Calculated properties

Formula	Space group	System	Functional	Result
SrHg3	P63/mmc, #194	Sr-site Ba (Ba(Sr)), substituted fraction x = 1/6	HSE12	density of states within about 0.4 eV of the Fermi energy 0.429 states/eV per atom
La8GeSe7	I4/mmm	-	GGA-PBEsol	density of states within about 0.4 eV of the Fermi energy 0.539 states/eV per atom
ScRh2PtB	P4/mmm	neutral Pt-on-Rh antisite, 30-atom cell	HSE	density of states within about 0.4 eV of the Fermi energy 0.266 states/eV per atom
Si3C2Ge	P-4m2, #115	neutral F interstitial (F(i)), 48-atom host supercell	HSE	density of states within about 0.4 eV of the Fermi energy 0.130 states/eV per atom
Ir13AuRh2	C2	far pair	r²SCAN	density of states within about 0.4 eV of the Fermi energy 0.936 states/eV per atom
LaIr2Ge2	P4/nmm	neutral Ge vacancy (4-fold site), 30-atom cell	HSE	density of states within about 0.4 eV of the Fermi energy 0.428 states/eV per atom
Ta15Ru	Pm-3m	neutral O interstitial, 32-atom cell	HSE	density of states within about 0.4 eV of the Fermi energy 0.827 states/eV per atom
MnPd9Au2	P4/mmm, #123	Au-site Ni (Ni(Au)), substituted fraction x = 1/8	r²SCAN	density of states within about 0.4 eV of the Fermi energy 0.892 states/eV per atom; spin polarisation near the Fermi level -19.97 %; total magnetic moment per cell 27.38 Bohr magnetons; maximum atom-resolved spin moment 4.268 Bohr magnetons
HfZr3Ti4N4	Pm, #6	neutral N monovacancy (V(N)) (next to 5 Ti and 1 Zr), 24-atom host supercell	r²SCAN	density of states within about 0.4 eV of the Fermi energy 0.563 states/eV per atom
ZrPtSe2Te2	P3m1, #156	neutral antisite Zr on the Pt sublattice (Zr(Pt)) (next to 3 Se and 3 Te), 36-atom host supercell	OFR2	density of states within about 0.4 eV of the Fermi energy 0.357 states/eV per atom
ScMoCr4	F-43m, #216	Cr-site Co (Co(Cr)), 6.25% Co doping	rMS-RPBEl	density of states within about 0.4 eV of the Fermi energy 0.887 states/eV per atom
Hf2TiRh2NiAl3	Amm2, #38	-	HSE	density of states within about 0.4 eV of the Fermi energy 0.285 states/eV per atom